ensemble Monte Carlo (on r²SCAN's valleys corrected by HSE06) run on sulvanite-type Cu₃NbS₄ (remark: still rising where the simulation ends) finished: electron vd,max (600 K) = 0.277 10⁷ cm/s